Calculated properties

| compound | space group | method | result |
|---|---|---|---|
| AlPdY<sub>4</sub>Zn<sub>2</sub> | R-3m | r²SCAN | unscreened plasma energy of free electrons 3.50 eV; least unscreened plasma energy over polarisations 3.34 eV; lowest plasmon 12.56 eV; sunlight absorbed by an opaque piece 46 %; daylight through a 10 nm film 29 %; width of hyperbolic range 0.00 eV |
| AsGe<sub>3</sub>Ir<sub>4</sub>La<sub>2</sub> | P-4m2 | r²SCAN | unscreened plasma energy of free electrons 3.36 eV; least unscreened plasma energy over polarisations 1.51 eV; lowest plasmon 16.56 eV; sunlight absorbed by an opaque piece 47 %; daylight through a 10 nm film 31 %; width of hyperbolic range 0.00 eV |
| CuInLa<sub>2</sub> | P4/mmm | r²SCAN | unscreened plasma energy of free electrons 4.12 eV; least unscreened plasma energy over polarisations 4.00 eV; lowest plasmon 11.32 eV; plasmonic quality −ε1/ε2 at 633 nm 0.07; sunlight absorbed by an opaque piece 40 %; daylight through a 10 nm film 22 % |
| CMgScY<sub>2</sub> | P4/mmm | r²SCAN | unscreened plasma energy of free electrons 2.16 eV; least unscreened plasma energy over polarisations 1.82 eV; lowest plasmon 12.25 eV; sunlight absorbed by an opaque piece 54 %; daylight through a 10 nm film 30 %; width of hyperbolic range 0.00 eV |
| Nb<sub>3</sub>Si<sub>2</sub>Ti<sub>3</sub> | R32 | r²SCAN | unscreened plasma energy of free electrons 3.46 eV; least unscreened plasma energy over polarisations 3.38 eV; lowest plasmon 18.71 eV; plasmonic quality −ε1/ε2 at 633 nm 0.02; sunlight absorbed by an opaque piece 38 %; daylight through a 10 nm film 19 % |
| Al<sub>2</sub>CaGa<sub>2</sub>Mg | P-3m1 | r²SCAN | unscreened plasma energy of free electrons 6.62 eV; least unscreened plasma energy over polarisations 5.41 eV; lowest plasmon 13.35 eV; plasmonic quality −ε1/ε2 at 633 nm 0.25; sunlight absorbed by an opaque piece 31 %; daylight through a 10 nm film 16 % |
| AuBa<sub>4</sub>Ga | P4/mmm | r2SCAN+rVV10 | unscreened plasma energy of free electrons 2.67 eV; least unscreened plasma energy over polarisations 1.30 eV; lowest plasmon 8.41 eV; plasmonic quality −ε1/ε2 at 633 nm 0.33; sunlight absorbed by an opaque piece 46 %; daylight through a 10 nm film 45 % |
| CGaSc<sub>2</sub>Ti | P4/mmm | r²SCAN | unscreened plasma energy of free electrons 2.94 eV; least unscreened plasma energy over polarisations 2.81 eV; lowest plasmon 0.64 eV; interband onset 0.69 eV; width of clear window above plasmon 0.05 eV; sunlight absorbed by an opaque piece 52 % |
| Al<sub>8</sub>Ca<sub>3</sub>Zn<sub>3</sub> | Immm | r²SCAN | unscreened plasma energy of free electrons 4.37 eV; least unscreened plasma energy over polarisations 3.64 eV; lowest plasmon 13.29 eV; plasmonic quality −ε1/ε2 at 633 nm 0.09; sunlight absorbed by an opaque piece 34 %; daylight through a 10 nm film 14 % |
| ZrTiAsP | P63mc | r²SCAN | unscreened plasma energy of free electrons 2.71 eV; least unscreened plasma energy over polarisations 2.11 eV; lowest plasmon 19.11 eV; sunlight absorbed by an opaque piece 47 %; daylight through a 10 nm film 26 %; width of hyperbolic range 0.00 eV |
| RuSb | Pnma | r²SCAN | unscreened plasma energy of free electrons 3.79 eV; least unscreened plasma energy over polarisations 3.13 eV; sunlight absorbed by an opaque piece 53 %; daylight through a 10 nm film 27 %; mean interband ε2 from 800 to 2500 nm 16 |
| BPt<sub>6</sub>SbSr<sub>2</sub> | R-3m | r²SCAN | unscreened plasma energy of free electrons 3.51 eV; least unscreened plasma energy over polarisations 3.30 eV; lowest plasmon 12.46 eV; plasmonic quality −ε1/ε2 at 633 nm 0.38; sunlight absorbed by an opaque piece 39 %; daylight through a 10 nm film 28 % |